Calculated properties

Formula & Symmetry & Functional & Volume-normalized absorption cross section of a small nanosphere in water (400–700 nm) [μm²/μm³] & Volume-normalized absorption cross section of a small nanosphere in water (700–1350 nm) [μm²/μm³] \\
\hline
tetragonal SrNi$_{2}$SnSb & P4/nmm, tetragonal & DFT-r2SCAN & 26 & 7.8 \\
tetragonal Ag$_{2}$ZnGaS$_{4}$ & I-4, tetragonal & DFT-r2SCAN & 2.9 & 15 \\
monoclinic CaLa$_{2}$YTe$_{4}$ & P2/m, monoclinic & r2SCAN+rVV10 & 13 & 25 \\
tetragonal MgTa$_{3}$Ru$_{4}$ & I4/mmm, tetragonal & DFT-r2SCAN & 7.4 & 3.5 \\